rev-vdW-DF2 predicts that an ordered monolayer of the carboxylic acid C3H6O2 (R-COOH → RCOO* + ½ H2, R = ethyl) on bare Al(111) (remark: not checked against measurements; a thicker slab binds a little more weakly; a small difference, which magnifies errors) has an incremental reaction energy per added molecule (3.63 → 4.15 nm⁻², negative if exothermic) of -2.1 eV and an incremental reaction energy per added molecule (4.15 → 4.84 nm⁻², negative if exothermic) of -2.1 eV.

r2SCAN+rVV10 on rev-vdW-DF2 geometries predicts that an ordered monolayer of the alcohol C10H5F17O (R-OH → RO* + H*, R = 1H,1H,2H,2H-perfluorodecyl, H* on a surface anion) on bare tetragonal SrTiO3(001), SrO-ended (remark: not checked against measurements; a small difference, which magnifies errors) has an incremental reaction energy per added molecule (1.65 → 2.20 nm⁻², negative if exothermic) of -2.1 eV and an incremental reaction energy per added molecule (2.20 → 3.30 nm⁻², negative if exothermic) of -1.9 eV.

BEEF-vdW on rev-vdW-DF2 geometries predicts that an ordered monolayer of the carboxylic acid C12H25NO2 (R-COOH → RCOO* + H*, R = 11-aminoundecyl, H* on a surface anion) on clean rutile SnO2(110) slab (remark: not checked against measurements; sensitive to the slab's thickness; a small difference, which magnifies errors) has an incremental reaction energy per added molecule (2.33 → 3.11 nm⁻², negative if exothermic) of -2.3 eV.